Within LDA, a (11-20)-oriented surface of ordered InP0.5As0.5 (space group R3m) (4.3 Å thick layer) is found to have a calculated min. direct gap of 1.869 eV.